DFT results

Within DFT-PBE, K2RbSbCl6 (Fm-3m) is found to have an average volume per atom of 37.8 A^3/atom.

Within PBE+D3(BJ), orthorhombic Sb2Se3 (Pnma) ((100) biaxial strain, ε_∥ = +2%, ε_⊥ = 0) is found to have a harmonic mean of the directional hole effective masses of 0.482 m_e, an E_strained − E_unstrained of 5.820 meV/atom and an average in-plane stress (σ_xx + σ_yy)/2 (tensile > 0) of 1.725 GPa.

CrFeZnIn (P4mm) was studied in SevenNet-0 (machine-learned potential) (remark: without LO-TO splitting), where its highest-frequency Γ mode without LO–TO splitting equals 189 cm⁻¹.

Within HSE06@PBE, monoclinic Cd7HgS8 (Cm) (+2% (010) biaxial strain) is found to have a calculated bandgap of 1.72 eV.